Computed values

crystal  space group  system  functional  remark  result
aluminum nitride  P6_3mc  ordered substitutional alloy with Ca occupying 1/8 of the Al sites, wurtzite structure, neutral Al7CaN8 cell of symmetry Cm, in tension along [0001], other stresses relaxed  r²SCAN  the cell distorts with no load, and only one orientation of that was followed  true tensile stress at 1% strain 2.95 GPa; true tensile stress at 2.5% strain 7.44 GPa; true tensile stress at 5% strain 14.8 GPa; true tensile stress at 7.5% strain 21.6 GPa; true tensile stress at 10% strain 27.4 GPa; true tensile stress at 11.7% strain 29.8 GPa
germanium  Fd-3m  under uniaxial tension along [100], all other stress components relaxed  r²SCAN  -  true tensile stress at 1% strain 1.01 GPa; true tensile stress at 2.5% strain 2.60 GPa; true tensile stress at 5% strain 5.25 GPa; true tensile stress at 7.5% strain 7.74 GPa; true tensile stress at 10% strain 10.1 GPa; true tensile stress at 12.5% strain 12.2 GPa
indium phosphide  F-43m  stretched along [100] with all other stress components relaxed to a constant 2 GPa hydrostatic tension, stress and strain in excess of their hydrostatic values  RPBE  -  true tensile stress at 15% strain 8.58 GPa; true tensile stress at 17.5% strain 9.86 GPa; true tensile stress at 20% strain 11.0 GPa; true tensile stress at 22.5% strain 12.0 GPa; true tensile stress at 25% strain 12.7 GPa; true tensile stress at 27.5% strain 13.3 GPa
silicon  Fd-3m  ordered substitutional alloy with Ge occupying 1/8 of the Si sites, cell formula Si7Ge, SG P-43m, charge 0, tensile axis [111], other σij = 0  PBEsol  -  true tensile stress at 15% strain 18.8 GPa; true tensile stress at 17.5% strain 19.4 GPa; true tensile stress at 18.7% strain 19.5 GPa; true tensile stress at 20% strain 19.4 GPa; true tensile stress at 22.5% strain 18.9 GPa
titanium  P6_3/mmc  under uniaxial tension along [0001], all other stress components relaxed  PBEsol  in r2SCAN the structure is unstable, or nearly so, even before it's strained; sensitive to the electronic smearing  true tensile stress at 13.8% strain 13.4 GPa; true tensile stress at 15% strain 13.6 GPa; true tensile stress at 17.5% strain 14.6 GPa; true tensile stress at 20% strain 15.9 GPa; true tensile stress at 22.5% strain 17.6 GPa; true tensile stress at 25% strain 19.3 GPa
Ru  P63/mmc  in tension along [0001], other stresses relaxed  r²SCAN  past the first instability in r2SCAN  true tensile stress at 7.5% strain 35.9 GPa; true tensile stress at 10% strain 43.9 GPa; true tensile stress at 12.5% strain 49.7 GPa; true tensile stress at 15% strain 52.7 GPa; true tensile stress at 17.5% strain 53.2 GPa; true tensile stress at 20% strain 52.5 GPa
GaAs  F-43m  ordered alloy with Si on 1 of 8 As sites, neutral Ga8As7Si cell of symmetry F-43m, in tension along [111], other stresses relaxed  PBEsol  -  true tensile stress at 1% strain 1.03 GPa; true tensile stress at 2.5% strain 2.60 GPa; true tensile stress at 5% strain 5.20 GPa; true tensile stress at 7.5% strain 7.66 GPa; true tensile stress at 10% strain 9.90 GPa; true tensile stress at 12.5% strain 11.7 GPa
molybdenum  Im-3m  stretched along [111] with all other stress components relaxed to a constant 2 GPa hydrostatic tension, stress and strain in excess of their hydrostatic values  r²SCAN  -  true tensile stress at 15% strain 24.2 GPa; true tensile stress at 17.5% strain 27.0 GPa; true tensile stress at 20% strain 29.2 GPa